With LAK on r2SCAN geometries, we obtain for an O atom (bonded to 3 Ga at 1.87 to 1.91 Å) in amorphous In-Ga oxide (In:Ga = 1:5) (defect-free, quenched sample 3) (remark: such values missed their lab check; a learned potential made the glass) an oxygen-17 quadrupolar coupling C_Q of 5.69 MHz.
With LAK on r2SCAN geometries, we obtain for an O atom (bonded to 2 In and 2 Ga at 1.89 to 2.52 Å) in amorphous In-Ga-Zn oxide (In:Ga:Zn = 2:3:1) (defect-free, quenched sample 8) (remark: such values missed their lab check; a learned potential made the glass) an oxygen-17 quadrupolar coupling C_Q of 3.35 MHz.
With HSE06 on r2SCAN geometries, we obtain for an O atom (bonded to 3 Ga; 3.79 Å from the defect) at interstitial H (charge -1; as a hydroxyl; nearest metals Ga at 2.3 Å, Zn at 2.4 Å, Ga at 2.6 Å, Ga at 3.1 Å and Zn at 3.2 Å) in amorphous GaZnO_x (Ga/Zn = 5/1) (remark: such values missed their lab check; a learned potential made the glass; metals trap two of the electrons) an oxygen-17 quadrupolar coupling C_Q of 6.69 MHz.
With LAK on r2SCAN geometries, we obtain for an O atom (neighbours Ga at 1.83 Å (which has 4 O), In at 2.14 Å (7 O), In at 2.33 Å (5 O); H at 2.24 Å; 2.24 Å from the defect) at an O vacancy holding one H (charge -1; as H on metal; the missing O was bonded to 2 In and 1 Ga; nearest metals Ga at 1.6 Å, In at 1.9 Å, In at 2.4 Å, In at 3.1 Å and Ga at 3.1 Å) in amorphous InGaO_x (In/Ga = 2/1) (remark: such values missed their lab check; a learned potential made the glass; metals trap two of the electrons, and in HSE06 such forms are almost never as stable as charge +1) an oxygen-17 quadrupolar coupling C_Q of 2.98 MHz and an asymmetry parameter η of the electric field gradient tensor of 0.89.